Li4Mn3Cr(PO4)4 [Pm]
functional: r²SCAN+U
electron DOS effective mass: 5.0 mₑ
effective density of states in the conduction band at 300 K: 2.8e+20 per cm³
energy of the next same-spin conduction band above the lowest conduction band: 0.68 eV
ΔE from CBM to opposite-spin CBM: 0.66 eV
effective mass of a hole (m*_h): 3.4 mₑ
m_dh*: 4.9 mₑ

Ba3AgSbO6 [R-3c]
functional: r2SCAN
electron DOS effective mass: 0.41 mₑ
effective density of states in the conduction band at 300 K: 6.5e+18 per cm³
splitting between the lowest and second-lowest conduction bands: 1.11 eV
effective mass of a hole (m*_h): 3.1 mₑ
m_dh*: 8.0 mₑ
VB effective density of states at 300 K: 5.6e+20 per cm³